Computed values

Q: What does binary-encounter-Bethe (BEB) theory on Hartree-Fock orbitals with an ωB97M-V threshold give for gaseous In(NH2)3 (name: triamidoindium) (remark: not checked against measurements)?
A: The total EI cross section (70 eV) is 11.9 Å², the total EI cross section (100 eV) is 11.8 Å², the total EI cross section (200 eV) is 9.74 Å², the total EI cross section (500 eV) is 5.96 Å² and the total EI cross section (1000 eV) is 3.68 Å².

Q: What does binary-encounter-Bethe (BEB) theory on Hartree-Fock orbitals with an ωB97M-V threshold give for gaseous GaF(OH) (name: fluoro(hydroxo)gallium) (remark: not checked against measurements)?
A: The total EI cross section (70 eV) is 5.19 Å², the total EI cross section (100 eV) is 5.42 Å², the total EI cross section (200 eV) is 4.88 Å², the total EI cross section (500 eV) is 3.28 Å² and the total EI cross section (1000 eV) is 2.13 Å².

Q: What does binary-encounter-Bethe (BEB) theory on Hartree-Fock orbitals with an ωB97M-V threshold give for gaseous WO (name: tungsten monoxide) (remark: not checked against measurements; Hartree-Fock's electronic state may differ from DFT's; a ground state's spin is unsure)?
A: The total EI cross section (70 eV) is 6.37 Å², the total EI cross section (100 eV) is 6.15 Å², the total EI cross section (200 eV) is 4.92 Å², the total EI cross section (500 eV) is 2.95 Å² and the total EI cross section (1000 eV) is 1.80 Å².

Q: What does binary-encounter-Bethe (BEB) theory on Hartree-Fock orbitals with an ωB97M-V threshold give for gaseous MnI2 (name: manganese diiodide) (remark: not checked against measurements; its ionization threshold is unsure; Hartree-Fock's electronic state may differ from DFT's)?
A: The total EI cross section (70 eV) is 13.4 Å², the total EI cross section (100 eV) is 12.4 Å², the total EI cross section (200 eV) is 9.19 Å², the total EI cross section (500 eV) is 5.23 Å² and the total EI cross section (1000 eV) is 3.15 Å².

Task: estimate the binary-encounter-Bethe (BEB) theory on Hartree-Fock orbitals with an ωB97M-V threshold result for gaseous AuMe(PF3) (name: methyl(trifluorophosphine)gold) (remark: not checked against measurements; Hartree-Fock's electronic state may differ from DFT's).
Answer: total EI cross section (70 eV) 12.9 Å², total EI cross section (100 eV) 13.2 Å², total EI cross section (200 eV) 11.3 Å², total EI cross section (500 eV) 7.12 Å² and total EI cross section (1000 eV) 4.45 Å²

Task: estimate the binary-encounter-Bethe (BEB) theory on Hartree-Fock orbitals with an ωB97M-V threshold result for gaseous SbHBr (name: bromohydridoantimony) (remark: not checked against measurements).
Answer: total EI cross section (70 eV) 9.15 Å², total EI cross section (100 eV) 8.35 Å², total EI cross section (200 eV) 6.04 Å², total EI cross section (500 eV) 3.30 Å² and total EI cross section (1000 eV) 1.94 Å²

Q: What does binary-encounter-Bethe (BEB) theory on Hartree-Fock orbitals with an ωB97M-V threshold give for gaseous Y(SiH3)3 (name: tris(silyl)yttrium) (remark: not checked against measurements; Hartree-Fock's electronic state may differ from DFT's)?
A: The total EI cross section (70 eV) is 19.1 Å², the total EI cross section (100 eV) is 17.5 Å², the total EI cross section (200 eV) is 12.8 Å², the total EI cross section (500 eV) is 7.03 Å² and the total EI cross section (1000 eV) is 4.15 Å².

Task: estimate the binary-encounter-Bethe (BEB) theory on Hartree-Fock orbitals with an ωB97M-V threshold result for gaseous InBrI (name: bromoiodoindium) (remark: not checked against measurements).
Answer: total EI cross section (70 eV) 13.0 Å², total EI cross section (100 eV) 12.1 Å², total EI cross section (200 eV) 9.18 Å², total EI cross section (500 eV) 5.29 Å² and total EI cross section (1000 eV) 3.20 Å²